First-principles data

CaMg3(CO3)4 in R32, F on O's site, site 9e at 0.86 0 0.5, in the growth that favours it most | r2SCAN with HSE06 band edges | formation energy (E_F = E_g/2) 2.45 eV
orthoenstatite-type magnesium metagermanate, Ho dopant on a Mg site, 8c site (0.16, 0.12, 0.51), most favorable growth conditions for this defect | r2SCAN with HSE06 band edges | formation energy (E_F = E_g/2) 0.17 eV